First-principles data

[DFT (r2SCAN)] non-crystalline InGaZnO4, In atom (bonded to 6 O; to 5 O without the defect; 3.83 Å from the defect) at interstitial H (charge -1; as H on metal; nearest metals Ga at 1.6 Å, Zn at 2.0 Å, Ga at 2.8 Å, In at 3.0 Å and Ga at 3.3 Å) (remark: not checked against measurements; a learned potential made the glass; usually not the lowest form at this charge; includes a lasting rearrangement of the glass; without the cell's charged background, about 0.2 eV higher per unit of positive charge; with the core hole its sign may differ): initial-state chemical shift of the In 1s binding energy from its mean in the defect-free film = 0.46 eV, In 1s binding energy shift in the initial-state approximation, relative to the same atom without the defect = 0.07 eV